Computed values

crystal & symmetry & case & functional & remark & result & measured \\
\hline
URuGa$_5$ & P4/mmm, tetragonal & sheared by +2.4% between the [110] and [001] axes & DFT-HSE06 & not the ground state & DOS within ~0.2 eV of E$_F$ 0.320 states/eV per atom; spin polarization P close to the Fermi level -17.77 %; maximum local spin moment 1.843 μB & - \\
L10 RhTi & - & - & DFT-HSE06 & doubtful: the average over energy may be far from the value at the Fermi level itself, and can even change the other way & DOS within ~0.2 eV of E$_F$ 0.744 states/eV per atom & - \\
Cu$_3$AsCl$_3$ & #6 & - & DFT-PBEsol & - & DOS within ~0.2 eV of E$_F$ 0.108 states/eV per atom; G$_{VRH}$ 14.42 GPa; Young's modulus E in the Hill approximation 37.63 GPa; Poisson's ratio (Voigt–Reuss–Hill average) 0.304; polycrystalline P-wave velocity 3.464 km/s; isotropic aggregate V$_S$ 1.837 km/s & - \\
PbGe$_3$ & #115 & under biaxial strain of -0.5% in the (110) plane & MGGAC & - & DOS within ~0.2 eV of E$_F$ 0.017 states/eV per atom & - \\
Ni$_5$Si & #189 & at the lattice parameters of Cu$_5$Si & mBEEF & - & DOS within ~0.2 eV of E$_F$ 1.424 states/eV per atom & - \\
B2 PdMn & #221 & under biaxial strain of -2% in the (111) plane & r2SCAN+SOC & not the ground state & DOS within ~0.2 eV of E$_F$ 0.499 states/eV per atom; maximum local spin moment 4.075 μB; largest single-atom μ$_{orb}$ (magnitude) 0.025 μB & unstrained PdMn (P4/mmm): ordered moment 4.4 μB (for Mn, neutron diffraction) \\
Fe4CoGa2 & R-3m & - & PBEsol+SOC & - & DOS within ~0.2 eV of E$_F$ 0.796 states/eV per atom; maximum local spin moment 2.154 μB; largest single-atom μ$_{orb}$ (magnitude) 0.049 μB & - \\
Al$_3$Pt$_7$ & #12 & - & DFT-r2SCAN & - & DOS within ~0.2 eV of E$_F$ 0.396 states/eV per atom & - \\
A15 PtNb$_3$ & #223 & under biaxial strain of -3% in the (110) plane, other dimensions fixed & DFT-PBEsol & - & DOS within ~0.2 eV of E$_F$ 1.127 states/eV per atom; ΔE vs. the undeformed cell 51.06 meV per atom; average in-plane stress (σ$_{xx}$ + σ$_{yy}$)/2 (tensile > 0) -17.57 GPa & - \\
Ti2V2CN3 & Cmmm & +3.6% uniaxial strain along [001], other dimensions held & AM05 & - & DOS within ~0.2 eV of E$_F$ 0.496 states/eV per atom & - \\
CoUP$_2$ & #139 & - & DFT-r2SCAN & - & DOS within ~0.2 eV of E$_F$ 0.764 states/eV per atom; spin polarization P close to the Fermi level 65.98 %; maximum local spin moment 1.390 μB & - \\
Al$_5$IrNiCo$_2$Ru & #38 & - & optB88-vdW & - & DOS within ~0.2 eV of E$_F$ 0.398 states/eV per atom; maximum local spin moment 0.004 μB & - \\
Ba2IrO4 & I4/mmm & +0.8% biaxial strain in the (100) plane & r2SCAN+SOC & - & DOS within ~0.2 eV of E$_F$ 0.430 states/eV per atom & - \\
Pt$_4$RhV$_3$ & #38 & at 4 GPa & DFT-PBEsol & - & DOS within ~0.2 eV of E$_F$ 0.990 states/eV per atom & - \\
MnPt2Ni5 & Cmmm & on the lattice of MnFe2Ni5 & vdW-DF-C09 & - & DOS within ~0.2 eV of E$_F$ 1.546 states/eV per atom; spin polarization P close to the Fermi level -10.40 %; maximum local spin moment 2.683 μB & - \\
Ni$_2$PdPt$_2$Fe$_5$ & #123 & under biaxial strain of +1.2% in the (100) plane & DFT-r2SCAN & - & DOS within ~0.2 eV of E$_F$ 0.625 states/eV per atom; spin polarization P close to the Fermi level -54.84 %; maximum local spin moment 3.132 μB & - \\
Nb3WC2N2 & P3m1 & - & DFT-HSE06 & - & DOS within ~0.2 eV of E$_F$ 0.161 states/eV per atom & - \\
manganese diselenide & #166 & at the lattice parameters of MnS$_2$ & rev-vdW-DF2 & - & DOS within ~0.2 eV of E$_F$ 0.611 states/eV per atom; spin polarization P close to the Fermi level -33.98 %; maximum local spin moment 2.379 μB & unstrained MnSe2 (cubic, Pa-3): ordered moment 5 μB (for Mn, 4.2 K) \\
δ-tungsten carbide & - & +1.5% strain applied along the [11$\bar{2}$0] axis & DFT-PBEsol & - & DOS within ~0.2 eV of E$_F$ 0.150 states/eV per atom; ΔE vs. the undeformed cell 4.041 meV per atom; uniaxial tensile stress (negative in compression) 8.511 GPa & - \\
V$_2$SnS$_5$Te & #156 & under biaxial strain of +1% in the (0001) plane & vdW-DF2 & - & DOS within ~0.2 eV of E$_F$ 0.331 states/eV per atom; spin polarization P close to the Fermi level 37.57 %; maximum local spin moment 1.217 μB; ΔE vs. the undeformed cell 1.937 meV per atom; average in-plane stress (σ$_{xx}$ + σ$_{yy}$)/2 (tensile > 0) 1.377 GPa & - \\
SnRh$_2$Ba & #59 & - & DFT-r2SCAN & - & DOS within ~0.2 eV of E$_F$ 0.660 states/eV per atom; ΔE (vs. R$\bar{3}$m phase) 23.30 meV per atom & - \\
Fe2PdAl2B2 & Cmmm & -0.8% biaxial strain in the (001) plane & HISS & - & DOS within ~0.2 eV of E$_F$ 0.158 states/eV per atom; spin polarization P close to the Fermi level -1.96 %; maximum local spin moment 2.112 μB & - \\
A15 PtV$_3$ & #223 & - & DFT (LDA) & - & DOS within ~0.2 eV of E$_F$ 1.473 states/eV per atom & - \\
Ir3Pt2Al5 & P4/mmm & +2% biaxial strain in the (001) plane, other dimensions held & DFT-r2SCAN & - & DOS within ~0.2 eV of E$_F$ 0.249 states/eV per atom; ΔE vs. the undeformed cell 16.93 meV per atom; average in-plane stress (σ$_{xx}$ + σ$_{yy}$)/2 (tensile > 0) 9.168 GPa & - \\